Simulation summary

[HSE06] monoclinic ZrO2, H interstitial defect next to Al on the Zr site, charge -1, spin 1/2, about C1 symmetry, nucleus: Zr with 7 O at 2.03 to 2.31 Å, 3.92 Å from the atom with the most spin (remark: hardly checked against measurements for such a metal; this charge is never the stable one; the orbital term is left out, and may be large; the isotropic part lacks core polarization): axial hyperfine parameter b of ⁹¹Zr (defined by A∥ = a + 2b) = 0.89 MHz